- MnRhNiGa in Pmmm: LDA near-Fermi-level density of states (DOS, window half-width ≈ 0.2 eV) 0.445 states/eV per atom, avg. Fermi velocity v$_F$ 4.008 10⁵ m/s, near-E$_F$ spin polarization 6.92 %, G$_{VRH}$ 81.48 GPa, Young's modulus E in the Hill approximation 216.8 GPa, maximum site-projected spin moment 3.388 Bohr magnetons
- Ni3AgIn5 in I-4m2: LDA near-Fermi-level density of states (DOS, window half-width ≈ 0.2 eV) 0.484 states/eV per atom
- Co$_2$GaNi in P4/mmm: PBEsol+SOC near-Fermi-level density of states (DOS, window half-width ≈ 0.2 eV) 1.257 states/eV per atom, maximum site-projected spin moment 1.429 Bohr magnetons, maximum absolute site-resolved orbital moment m$_{orb}$ 0.082 Bohr magnetons
- TiVIr6 in P-6m2: OFR2 near-Fermi-level density of states (DOS, window half-width ≈ 0.2 eV) 0.589 states/eV per atom
- Ge$_2$Hf$_3$Nb$_3$Si in P$\bar{6}$2m: LDA near-Fermi-level density of states (DOS, window half-width ≈ 0.2 eV) 0.579 states/eV per atom
- NbTe$_4$Ti$_2$ in C2/m, biaxial ε$_∥$ = +0.75%, (001) plane: r²SCAN near-Fermi-level density of states (DOS, window half-width ≈ 0.2 eV) 0.663 states/eV per atom, near-E$_F$ spin polarization 25.30 %, maximum site-projected spin moment 0.650 Bohr magnetons
- Al$_2$NiSc in Cmcm: r²SCAN near-Fermi-level density of states (DOS, window half-width ≈ 0.2 eV) 0.401 states/eV per atom
- N$_3$Ta$_2$W in P$\bar{6}$: r²SCAN near-Fermi-level density of states (DOS, window half-width ≈ 0.2 eV) 0.365 states/eV per atom